| Crystal | Space group | System | Functional | Remark | Result |
|---|---|---|---|---|---|
| V3Se4 | C2/m | spins ferromagnetic | vdW-DF-cx | - | magnetic moment 0.3 μB per atom |
| Ge7C | P-43m | - | PBEsol | - | min. optical phonon freq. at Γ (imag. as negative) 79.82 cm-1 |
| Sn4PbBa3O12 | Pmm2 | - | PBEsol | - | theoretical minimum direct band gap 1.276 eV |
| SbBN2 | Pmma | - | rev-vdW-DF2 | - | volumetric mass density 5.224 g/cm^3; average nearest-neighbour interatomic distance 1.617 Å; lattice parameter a 6.159 Å; lattice parameter b 2.825 Å; unit-cell parameter c 5.868 Å; average distance from the Sb site to its 3 nearest neighbors 2.146 Å |
| Cu2CeYSe4 | C2/m | - | MACE-MPA-0 (machine-learned potential) | - | formation energy -1.1 eV atom⁻¹ |
| Sr2AlNbO6 (strontium aluminum niobate) | P4/mmm | - | MACE-MPA-0 (machine-learned potential) | - | B0 158 GPa |
| SnPbP2 | R3m | - | LDA | doubtful: it includes the strain energy of another functional's geometry | formation energy 0.2 eV atom⁻¹ |
| NiPtCo2 | C2/m | biaxial ε∥ = +3.6%, (001) plane | MACE-MPA-0 (machine-learned potential) | - | average volume per atom 13 Å^3/atom |
| CuAgCl2 | R3m | under 6 GPa | GFN1-xTB (tight binding) | - | min. optical phonon freq. at Γ (imag. as negative) 19.99 cm-1 |
| AlScN2 | R-3m | (11-20) in-plane biaxial strain of +2%, no out-of-plane cell relaxation | vdW-DF-cx | doubtful | effective mass of electrons 0.38 m_e |
| SnPb3S4 | Cmmm | - | PET-OMat-S (machine-learned potential) | - | B0 53 GPa |
| Cd2Zn2SSe3 | Pm | - | Stillinger-Weber (force field) | - | min. optical phonon freq. at Γ (imag. as negative) 79.47 cm-1 |